Computed values

With hybrid DFT (HSE06), we obtain for the V_C-Sc_Si complex in 4H-silicon carbide (4H polytype, C(h) and Si(k) sites, q = -2, S = 1/2, symmetry ~Cs) a spin population summed over all C atoms of 0.24 electrons, a spin population summed over all Sc atoms of 0.22 electrons and a spin population summed over all Si atoms of 0.54 electrons.
With PBEsol on HSE06 geometries, we obtain for C on O's site next to Ta on Hf's site in monoclinic HfO2 (P21/c) (charge 0, spin 1/2, on the O site with 4 Hf at a mean 2.20 Å, about C1 symmetry) (remark: this charge is never the stable one) a spin population summed over all C atoms of 0.63 electrons, a spin population summed over all Hf atoms of 0.11 electrons, a spin population summed over all O atoms of 0.26 electrons and a spin population summed over all Ta atoms of 0.00 electrons.
Calculations on the Y_Zr-C_O complex in monoclinic zirconium oxide (defect charge 0, S = 1/2, O position (3 × Zr, d_avg = 2.09 Å), ~C1 point symmetry) with PBEsol on HSE06 geometries yield a spin population summed over all C atoms of 0.63 electrons, a spin population summed over all O atoms of 0.25 electrons, a spin population summed over all Y atoms of 0.00 electrons and a spin population summed over all Zr atoms of 0.12 electrons.
With PBEsol on HSE06 geometries, we obtain for the O_C-Ge_C complex in carbon (C) (#227) (-1 charge state, S = 1/2, symmetry close to C1) a spin population summed over all C atoms of 0.89 electrons, a spin population summed over all Ge atoms of 0.01 electrons and a spin population summed over all O atoms of 0.10 electrons.